Within r2SCAN with HSE06 band edges, In_i in CaF8In2 (No. 12) (remark: further charges may be stable) is found to have an emission FWHM at 300 K for hole capture in charge state +1 of 0.76 eV.